Within PBE, a monoclinic Cr3S4(001) slab (10.8 Å film) is found to have an avg. NN distance r_NN of 2.273 Å, a slab thickness between the outermost nuclei of 9.734 Å and a shortest interatomic distance d_min of 2.166 Å.